Within r²SCAN+rVV10, the etch step (*Si)SiH(OH)2 + HF(g) → *SiH + SiHF(OH)2(g) (HF breaking the last Si-Si back bond) on Si(111) surface with each topmost Si atom bonded to one H atom (simulation cell of 1.15 nm²) is found to have a new Si-H bond length in the product of 1.49 angstrom.